Simulation summary

Q: What does r²SCAN+rVV10 give for Cd4AtI7 [Cm]?
A: The ρ is 5.915 g/cm^3, the average nearest-neighbor distance is 3.001 Å, the length of lattice vector a is 28.62 Å, the b lattice parameter is 4.262 Å, the c is 7.374 Å and the β (conventional cell) is 104.9 degrees.

Q: What does r2SCAN meta-GGA give for SrGaTaSe5 [C2/c]?
A: The ρ is 5.665 g/cm^3, the average nearest-neighbor distance is 2.511 Å, the length of lattice vector a is 8.640 Å, the b lattice parameter is 11.40 Å, the c is 9.494 Å and the β (conventional cell) is 113.2 degrees.

Q: What does HSE06 hybrid DFT give for SrLi2O2 [I41/amd]?
A: The ρ is 3.252 g/cm^3, the average nearest-neighbor distance is 1.942 Å, the length of lattice vector a is 5.229 Å, the c is 9.974 Å and the ⟨dNN⟩ (Li site, 2-fold coordination) is 1.803 Å.

Q: What does HSE06 hybrid DFT give for Sr2CuAuO4 [C2/m]?
A: The ρ is 6.838 g/cm^3, the average nearest-neighbor distance is 2.088 Å, the length of lattice vector a is 7.068 Å, the b lattice parameter is 9.528 Å, the c is 3.604 Å and the β (conventional cell) is 90.35 degrees.

Task: estimate the r2SCAN meta-GGA result for Ga3Al2P3As2 [R3m].
Answer: ρ 3.945 g/cm^3, average nearest-neighbor distance 2.381 Å, length of lattice vector a 3.919 Å, c 48.03 Å and ⟨dNN⟩ (Ga site, 4-fold coordination) 2.398 Å

Q: What does r2SCAN meta-GGA give for ScSbRu2O6 [C2/m]?
A: The ρ is 6.676 g/cm^3, the average nearest-neighbor distance is 2.051 Å, the length of lattice vector a is 4.956 Å, the b lattice parameter is 6.189 Å, the c is 7.616 Å and the β (conventional cell) is 98.09 degrees.

Task: estimate the r2SCAN meta-GGA result for Zr2PtPdGa2 [P-6m2].
Answer: ρ 10.09 g/cm^3, average nearest-neighbor distance 2.704 Å, length of lattice vector a 4.477 Å, c 5.910 Å and ⟨dNN⟩ (Zr site, 14-fold coordination) 2.974 Å

Q: What does r2SCAN meta-GGA give for K2Cd [P6/mmm]?
A: The ρ is 2.477 g/cm^3, the average nearest-neighbor distance is 3.664 Å, the length of lattice vector a is 6.276 Å, the c is 3.746 Å and the ⟨dNN⟩ (Cd site, 14-fold coordination) is 4.031 Å.

Q: What does DFT (PBEsol) give for MgMnRu4Ga2 [Immm]?
A: The ρ is 9.589 g/cm^3, the average nearest-neighbor distance is 2.569 Å, the length of lattice vector a is 5.972 Å, the b lattice parameter is 5.992 Å and the c is 12.06 Å.

Q: What does DFT (PBEsol) give for Pb3HgTe4 [P-1] (ordered variant in P-1)?
A: The ρ is 8.644 g/cm^3, the average nearest-neighbor distance is 3.031 Å, the length of lattice vector a is 4.483 Å, the b lattice parameter is 7.689 Å and the c is 7.812 Å.

Q: What does rVV10 give for AsSeF [P21]?
A: The ρ is 4.567 g/cm^3, the average nearest-neighbor distance is 2.053 Å, the length of lattice vector a is 4.242 Å, the b lattice parameter is 5.667 Å, the c is 5.578 Å and the β (conventional cell) is 110.3 degrees.

Q: What does r2SCAN meta-GGA give for K4RuO4 [C2/m]?
A: The ρ is 3.164 g/cm^3, the average nearest-neighbor distance is 2.239 Å, the length of lattice vector a is 9.123 Å, the b lattice parameter is 6.280 Å, the c is 6.111 Å and the β (conventional cell) is 105.5 degrees.

Task: estimate the r2SCAN meta-GGA result for YAgCuSn [F-43m].
Answer: ρ 7.996 g/cm^3, average nearest-neighbor distance 2.946 Å, length of lattice vector a 6.803 Å and ⟨dNN⟩ (Sn site, 8-fold coordination) 2.946 Å

Q: What does DFT (PBEsol) give for Fe3Cu5 [P2/m] (remark: doubtful: the cells may be in different spin or electronic states, so their differences needn't come from the stated change)?
A: The ρ is 8.857 g/cm^3, the average nearest-neighbor distance is 2.472 Å, the length of lattice vector a is 5.105 Å, the b lattice parameter is 3.482 Å, the c is 5.119 Å and the β (conventional cell) is 91.32 degrees.

Q: What does r2SCAN meta-GGA give for Nb2Se5 [Pmma]?
A: The ρ is 5.247 g/cm^3, the average nearest-neighbor distance is 2.520 Å, the length of lattice vector a is 9.188 Å, the b lattice parameter is 4.974 Å, the c is 8.042 Å and the mean first-shell distance ⟨R⟩ for the Se site is 2.552 Å.

Task: estimate the r2SCAN meta-GGA result for Nb8Rh [Fmmm].
Answer: ρ 8.958 g/cm^3, average nearest-neighbor distance 2.794 Å, length of lattice vector a 4.614 Å, b lattice parameter 9.846 Å, c 13.81 Å and ⟨dNN⟩ (Rh site, 8-fold coordination) 2.811 Å

Task: estimate the r2SCAN meta-GGA result for Sb4Al3PAs6 [R3m].
Answer: ρ 4.122 g/cm^3, average nearest-neighbor distance 2.533 Å, length of lattice vector a 3.947 Å, c 93.95 Å and ⟨dNN⟩ (Sb site, 4-fold coordination) 3.012 Å

Task: estimate the r2SCAN meta-GGA result for Nb2Ni5Al [Pmmm].
Answer: ρ 8.205 g/cm^3, average nearest-neighbor distance 2.522 Å, length of lattice vector a 3.299 Å, b lattice parameter 3.937 Å, c 7.888 Å and ⟨dNN⟩ (Ni site, 12-fold coordination) 2.634 Å

Q: What does r2SCAN meta-GGA give for Cu6Sn2BiSb [P-6m2]?
A: The ρ is 8.631 g/cm^3, the average nearest-neighbor distance is 2.561 Å, the length of lattice vector a is 4.434 Å, the c is 10.73 Å and the ⟨dNN⟩ (Sn site, 8-fold coordination) is 2.808 Å.

Q: What does r2SCAN meta-GGA give for Zn5Te2SSe2 [P1] (P1 order with 50% unlike pairs)?
A: The ρ is 5.293 g/cm^3, the average nearest-neighbor distance is 2.438 Å, the length of lattice vector a is 7.086 Å, the b lattice parameter is 7.087 Å and the c is 10.82 Å.

Task: estimate the DFT (PBEsol) result for Rb2ZnH4 [I4/mmm].
Answer: ρ 3.650 g/cm^3, average nearest-neighbor distance 2.117 Å, length of lattice vector a 3.998 Å, c 13.68 Å and ⟨dNN⟩ (Zn site, 6-fold coordination) 1.921 Å

Q: What does r2SCAN meta-GGA give for indium metal [P63/mmc]?
A: The ρ is 7.233 g/cm^3, the average nearest-neighbor distance is 3.299 Å, the length of lattice vector a is 3.299 Å, the c is 11.19 Å and the ⟨dNN⟩ (In site, 12-fold coordination) is 3.341 Å.
Experiment gives In (I4/mmm) a density of 7.362 g/cm³ (printed as specific gravity).

Task: estimate the r2SCAN meta-GGA result for Rh3Ni3Ru2Al8 [P4mm].
Answer: ρ 7.388 g/cm^3, average nearest-neighbor distance 2.533 Å, length of lattice vector a 4.172 Å and c 11.66 Å

Task: estimate the r2SCAN meta-GGA result for thoreaulite (SnTa2O6).
Answer: ρ 8.168 g/cm^3, average nearest-neighbor distance 1.938 Å, length of lattice vector a 17.29 Å, b lattice parameter 4.877 Å, c 5.563 Å and β (conventional cell) 91.37 degrees